Relaxed structures from a DFT study of the reaction Si3H8* → SiH3SiH2* + SiH3* on Ni-terminated δ-Ni2Si(100) (axes b < a < c) precovered with 5.7 CO per nm²

They can include metastable forms and reference structures, such as a clean host or a free molecule. Learned potentials proposed many of the starting structures, and made any amorphous part.

A slab (C6Ni48O6Si24), relaxed in rev-vdW-DF2 with the first 32 atoms held:
84
Lattice="10.2355 0 0 -0.551 10.2207 0 0 0 25" pbc="T T F"
Ni 0.311 1.679 6
Ni 7.85 4.234 6
Ni 5.154 6.789 6
Ni 2.457 9.344 6
Ni 4.737 0.949 6.646
Ni 2.041 3.504 6.646
Ni 9.58 6.059 6.646
Ni 6.883 8.614 6.646
Si 9.008 0.055 6.872
Si 6.311 2.61 6.872
Si 3.615 5.165 6.872
Si 0.918 7.72 6.872
Si 2.542 1.332 7.232
Si -0.155 3.887 7.232
Si 7.384 6.443 7.232
Si 4.687 8.998 7.232
Ni 8.507 2.226 7.459
Ni 5.81 4.782 7.459
Ni 3.114 7.337 7.459
Ni 0.417 9.892 7.459
Ni 6.777 0.401 8.104
Ni 4.081 2.956 8.104
Ni 1.384 5.511 8.104
Ni 8.923 8.067 8.104
Ni 0.762 2.154 8.508
Ni 8.3 4.709 8.508
Ni 5.604 7.264 8.508
Ni 2.907 9.819 8.508
Ni 9.268 0.329 9.154
Ni 6.571 2.884 9.154
Ni 3.874 5.439 9.154
Ni 1.178 7.994 9.154
Si 4.997 1.223 9.306
Si 2.305 3.781 9.299
Si 9.845 6.339 9.293
Si 7.145 8.893 9.299
Si 3.346 7.592 9.735
Si 0.659 10.138 9.735
Si 8.738 2.463 9.796
Si 6.034 5.025 9.796
Ni 2.772 1.574 9.896
Ni 0.096 4.152 9.893
Ni 7.635 6.707 9.893
Ni 4.916 9.24 9.896
Ni 7.161 0.826 10.564
Ni 4.484 3.363 10.564
Ni 1.878 6.019 10.671
Ni 9.403 8.588 10.672
Ni 0.333 1.611 11.075
Ni 7.884 4.27 11.055
Ni 5.087 6.807 11.074
Ni 2.394 9.277 11.079
Ni 4.676 0.885 11.514
Ni 1.998 3.467 11.502
Ni 9.561 6.04 11.496
Ni 6.848 8.571 11.502
Si 2.507 1.294 12.187
Ni 8.455 2.187 12.233
Si 6.213 2.506 12.18
Si -0.195 3.831 12.178
Ni 5.774 4.728 12.232
Si 3.536 5.083 12.163
Si 7.329 6.4 12.179
Si 0.844 7.641 12.159
Si 4.65 8.962 12.187
Si 8.38 10.192 12.165
Ni 3.093 7.319 12.631
Ni 0.402 9.87 12.632
Ni 6.729 0.335 12.951
Ni 4.016 2.906 12.951
Ni 1.288 5.416 12.994
Ni 8.832 7.966 12.995
C 3.294 7.552 14.376
C 0.639 10.071 14.377
C 6.66 0.266 14.718
C 3.943 2.84 14.718
C 1.067 5.216 14.741
C 8.637 7.745 14.742
O 3.412 7.702 15.51
O 0.797 10.186 15.51
O 6.615 0.221 15.865
O 3.893 2.801 15.865
O 0.914 5.078 15.872
O 8.501 7.596 15.874
